DFT results

At the PET-OMAD-S (machine-learned potential) level, a neutral Br vacancy defect in In$_2$KClBr$_2$ (I4/mmm) (30-site supercell, all Δμ = 0 relative to the elemental phases) shows an energy of formation of 2.40 eV.